{"compound": "InGaZnO4 (amorphous)", "system": "Zn atom (neighbours O at 1.94, 1.94, 2.12, 2.16 and 2.49 Å; nearest metal Zn at 2.89 Å; 4.74 Å from the defect) at an O vacancy (charge +1; the missing O was bonded to 1 In, 1 Ga and 2 Zn; nearest metals Ga at 1.9 Å, Zn at 2.2 Å, Zn at 2.3 Å, In at 2.5 Å and Zn at 3.3 Å)", "method": "LAK on r²SCAN geometries", "remark": "a learned potential made the glass; it may ionize in a larger cell; this form is never the stable one in HSE06", "spin-up minus spin-down s-electron count in the atomic PAW sphere [electrons]": 0.006, "np↑ − np↓ within the atomic PAW sphere [electrons]": 0.004, "d contribution to the atomic spin moment inside the PAW sphere [electrons]": 0.001}